First-principles data

When an O atom (bonded to 1 Ga and 2 Zn; 2.35 Å from the defect) at interstitial H (charge +1; as a hydroxyl; nearest metals Ga at 2.5 Å, Zn at 2.6 Å, Zn at 2.7 Å, Ga at 2.8 Å and Zn at 3.0 Å) in amorphous Ga-Zn oxide (Ga:Zn = 1:2) is calculated with HSE06 on r²SCAN geometries (remark: such values missed their lab check; a learned potential made the glass; includes a lasting rearrangement of the glass; the sign means little, as η is near 1), the ¹⁷O C_Q is -4.09 MHz.